Calculated properties

We ran r²SCAN on NiAsS (Pmn21) and found that its shortest Ni–S bond length is 2.30 angstrom and its shortest As–S bond length is 2.31 angstrom. When CaAlTaO5 (C2/c) is calculated with r²SCAN, the shortest Al–O bond length is 1.75 angstrom, the shortest Ta–O bond length is 1.96 angstrom and the shortest Ca–O bond length is 2.31 angstrom. When Li2U2ZrS6 (C2/m) is calculated with r²SCAN, the shortest Li–S bond length is 2.58 angstrom, the shortest Zr–S bond length is 2.59 angstrom and the shortest U–S bond length is 2.76 angstrom. We ran r²SCAN+U on NaPu2F6 (I4/mmm) and found that its shortest Pu–F bond length is 2.38 angstrom and its shortest Na–F bond length is 2.47 angstrom. We ran r²SCAN on HfTaPd6 (P63/mmc) and found that its shortest Pd–Pd distance is 2.76 angstrom, its shortest Hf–Pd bond length is 2.78 angstrom and its shortest Ta–Pd bond length is 2.78 angstrom. When LiTl2SrBr5 (Cmc21) is calculated with r²SCAN+rVV10, the shortest Li–Br bond length is 2.45 angstrom, the shortest Sr–Br bond length is 3.00 angstrom and the shortest Tl–Br bond length is 3.23 angstrom. We ran r²SCAN on Mg6PtSn2 (Immm) and found that its shortest Mg–Pt bond length is 2.67 angstrom and its shortest Mg–Sn bond length is 2.92 angstrom. When V2Pt9Ga (P4/mmm) is calculated with r²SCAN, the shortest V–Pt bond length is 2.70 angstrom, the shortest Pt–Pt distance is 2.74 angstrom and the shortest Pt–Ga bond length is 2.75 angstrom. We ran r²SCAN on Sc4IrZn2Al (R-3m) and found that its shortest Sc–Ir bond length is 2.72 angstrom, its shortest Sc–Zn bond length is 2.79 angstrom and its shortest Sc–Al bond length is 2.92 angstrom. We ran r²SCAN+rVV10 on Tl2HfBr5Cl (I4mm) and found that its shortest Hf–Cl bond length is 2.42 angstrom, its shortest Hf–Br bond length is 2.59 angstrom and its shortest Tl–Br bond length is 3.61 angstrom. We ran r²SCAN on LaNi3Ir2 (P6/mmm) and found that its shortest Ni–Ni distance is 2.45 angstrom, its shortest Ni–Ir bond length is 2.52 angstrom and its shortest La–Ni bond length is 2.94 angstrom. We ran r²SCAN on TiPd2Al3 (P4/mmm) and found that its shortest Pd–Al bond length is 2.62 angstrom and its shortest Ti–Al bond length is 2.81 angstrom. We ran r²SCAN on CuCo5Se8 (F-43m) and found that its shortest Co–Se bond length is 2.35 angstrom and its shortest Cu–Se bond length is 2.37 angstrom. When ordered W0.875Mo0.125 (Im-3m) is calculated with r²SCAN, the shortest W–Mo bond length is 2.74 angstrom and the shortest W–W distance is 2.74 angstrom. We ran r²SCAN on Ca2Ag5Zn (Cmcm) and found that its shortest Ag–Zn bond length is 2.56 angstrom, its shortest Ag–Ag distance is 2.73 angstrom and its shortest Ca–Ag bond length is 3.15 angstrom. We ran r²SCAN+rVV10 on Na2PuBr2Cl4 (C2/m) and found that its shortest Pu–Cl bond length is 2.61 angstrom, its shortest Pu–Br bond length is 2.75 angstrom and its shortest Na–Cl bond length is 2.80 angstrom. When Zn3Sb2(NH3)12S8·2NH3 (P-1) is calculated with r²SCAN+rVV10, the shortest N–H bond length is 1.02 angstrom, the shortest Zn–N bond length is 2.01 angstrom, the shortest Zn–S bond length is 2.29 angstrom and the shortest Sb–S bond length is 2.31 angstrom. We ran r²SCAN on LaRhIn4 (Pmma) and found that its shortest Rh–In bond length is 2.60 angstrom and its shortest La–Rh bond length is 3.07 angstrom. We ran r²SCAN on ScNi5 (P6/mmm) and found that its shortest Ni–Ni distance is 2.35 angstrom and its shortest Sc–Ni bond length is 2.71 angstrom. When LaYIr (C2/m) is calculated with r²SCAN, the shortest La–Ir bond length is 2.64 angstrom and the shortest Y–Ir bond length is 2.85 angstrom. When PtTiO4 (I41md) is calculated with r²SCAN, the shortest Ti–O bond length is 1.93 angstrom and the shortest Pt–O bond length is 1.99 angstrom. We ran r²SCAN on MgPd3Cu2 (P-3m1) and found that its shortest Pd–Cu bond length is 2.57 angstrom and its shortest Mg–Pd bond length is 2.62 angstrom. We ran r²SCAN on TiRuPt (Cm) and found that its shortest Ti–Ru bond length is 2.62 angstrom, its shortest Ru–Ru distance is 2.67 angstrom and its shortest Ti–Pt bond length is 2.68 angstrom. We ran r²SCAN+rVV10 on La6Bi5Sb (C2/m) and found that its shortest La–Sb bond length is 3.28 angstrom and its shortest La–Bi bond length is 3.30 angstrom. We ran r²SCAN on Nb12In3Sb (Pmmm) and found that its shortest Nb–Nb distance is 2.60 angstrom, its shortest Nb–In bond length is 2.95 angstrom and its shortest Nb–Sb bond length is 2.95 angstrom. We ran r²SCAN on Ca2AgGa2 (P4/mbm) and found that its shortest Ga–Ga distance is 2.56 angstrom, its shortest Ag–Ga bond length is 2.81 angstrom and its shortest Ca–Ga bond length is 3.06 angstrom. We ran r²SCAN on La2RhCu3Ge4 (P-4m2) and found that its shortest Cu–Ge bond length is 2.46 angstrom, its shortest Rh–Ge bond length is 2.49 angstrom and its shortest La–Cu bond length is 3.26 angstrom. When Mg3Rh2AgIn3 (P-62m) is calculated with r²SCAN, the shortest Mg–Rh bond length is 2.73 angstrom, the shortest Mg–Ag bond length is 2.75 angstrom and the shortest Rh–In bond length is 2.88 angstrom. When Yb4Ni10Ga21 (C2/m) is calculated with r²SCAN, the shortest Ni–Ga bond length is 2.34 angstrom and the shortest Yb–Ga bond length is 2.85 angstrom. When SnSb3 (Pmm2) is calculated with r²SCAN+rVV10, the shortest Sb–Sb distance is 2.91 angstrom and the shortest Sn–Sb bond length is 2.95 angstrom. When ScRhZn (Cmcm) is calculated with r²SCAN, the shortest Rh–Zn bond length is 2.59 angstrom and the shortest Sc–Rh bond length is 2.74 angstrom. When Mg3PN (R-3c) is calculated with r²SCAN, the shortest Mg–N bond length is 2.10 angstrom and the shortest Mg–P bond length is 2.64 angstrom.